DFT results

Pd6HfGe4 (P-6m2)
functional: r2SCAN
volumetric mass density: 10.53 g/cm3
mean NN distance: 2.535 angstrom
cell length a: 7.546 angstrom
lattice constant c: 3.544 angstrom
average nearest-neighbor distance around Pd (CN = 11): 2.809 angstrom

Sr2SnO4 (P4_2/ncm), Si_{O} (site 1 of 3), 1 in 16
functional: PBEsol
remark: doubtful: the moment doesn't fit the electron count, so bands are partly filled on this k-mesh
total spin magnetic moment of the cell: 1.126 Bohr magnetons
largest local spin magnetic moment μ_spin: 0.101 Bohr magnetons

ordered In0.6Al0.4As0.2Sb0.8 (C2), (1 0 0) slab, 9.9 Å film
functional: LDA
ionization potential: 4.97 eV

Cs4PtO4 (C2/m)
functional: r2SCAN
cell volume per atom: 24.3 Å³/atom